rutile SnO2 in P42/mnm, C on O's site, charge -1, 1 unpaired electron, no free-carrier scattering, 1e20 defects/cm³
functional: r²SCAN + T-matrix and Boltzmann transport
remark: this method missed its lab check on dopants that give free carriers; the defect's scattering is probably a little low; leaves out scattering by the defect's spin or reorientation
average rate of phonon scattering by defects at 1.5 THz: 0.26 ns⁻¹
average rate of phonon scattering by defects at 2 THz: 0.89 ns⁻¹
average rate of phonon scattering by defects at 3 THz: 11 ns⁻¹
average rate of phonon scattering by defects at 4 THz: 25 ns⁻¹
average rate of phonon scattering by defects at 6 THz: 25 ns⁻¹
average rate of phonon scattering by defects at 8 THz: 55 ns⁻¹